DFT results

Calculations on a V_O–H pair near the monoclinic HfO2(001)/amorphous SiO2 heterointerface (0.8 Å from interface 2 in m-HfO2) with r²SCAN (remark: one site in one model; shallow levels aren't counted; the passivant doesn't stay bonded at the defect; includes a wider rearrangement of the stack; its depth differs with its charge) yield a most stable charge state for EF at the valence band maximum of monoclinic HfO2 of 3 e and a stable charge with the Fermi level at the CBM of monoclinic HfO2 of -1 e.